First-principles data

Q: What does HSE give for Ir on Al's site in alpha-Al2O3 in R-3c (in its lowest form at each charge) (remark: not checked against measurements)?
A: The change in formation energy at a hydrostatic volume change of -1.5% (charge 0) is 166 meV, the change in formation energy at a hydrostatic volume change of +1.5% (charge 0) is -158 meV, the change in formation energy at -2% biaxial strain in the (001) plane (charge 0) is 335 meV, the change in formation energy at +2% biaxial strain in the (001) plane (charge 0) is -351 meV, the change in formation energy at -1% strain under uniaxial stress along [100] in the most favourable orientation (charge 0) is 60 meV and the change in formation energy at +1% strain under uniaxial stress along [100] in the most favourable orientation (charge 0) is -61 meV.

Q: What does r2SCAN+rVV10 give for defective WZ Zn<sub>0.67</sub>Mg<sub>0.33</sub>O with an uncompensated vacancy fraction of 2.08% on the O sublattice (stress-free, one Zn<sub>32</sub>Mg<sub>16</sub>O<sub>47</sub> SQS, homogeneous ferroelectric reversal along the path through the layered-hexagonal nonpolar reference) (remark: this method missed its lab check; real films switch at far lower fields)?
A: The intrinsic coercive field from the path's steepest slope (forward) is 12.1 MV/cm and the intrinsic coercive field from the path's steepest slope (backward) is 12.1 MV/cm.

Q: What does r2SCAN+rVV10 give for O-deficient, Sr-doped monoclinic ZrO<sub>2</sub> (P21/c), 3.12% of cation sites holding Sr and 1.56% of O sites empty for charge neutrality (epitaxially strained to the (111) plane of the polar phase at +3% biaxial strain, in its own lowest-energy orientation, single Zr<sub>31</sub>SrO<sub>63</sub> SQS)?
A: The density is 5.876 g/cm³ and the effective polar phonon frequency is 330 cm-1.

Task: estimate the PBE0-D3(BJ) result for the gas-phase reaction CHCl3 → CHCl2 + Cl.
Answer: bond dissociation enthalpy at 298 K 300.5 kJ/mol and reaction entropy at 298 K and 1 bar 146 J/(mol K)